DFT results

DFT-r2SCAN gives CuNi(CN)4 in Cmmm a formation energy of 0.39 eV per atom.
r²SCAN+rVV10 gives Li5Pd6In5 in C2/m a theoretical density of 8.03 g/cm^3, a cohesive energy of 3.54 eV per atom and a density of states at the Fermi level of 0.328 per eV per atom.